Computed values

B3LYP-D4/C-PCM with no outer waters run on [Nb(C6H6O7)(OH)3] (solvent: water), distorted octahedral, singlet, ligand bound by 1 alcohol O and 2 carboxyl O, protonated at carboxyl O ×2; ligand, in any protonation state: citrate finished: bond length from Nb to the ligand's alcohol O = 1.970 Å, smallest bond length r(Nb–O) to a ligand carboxyl group = 2.114 angstrom, longest Nb–O coordination bond length to a carboxyl donor atom = 2.338 angstrom, d_min(Nb–OH) = 1.887 angstrom, longest Nb–OH bond length = 1.902 angstrom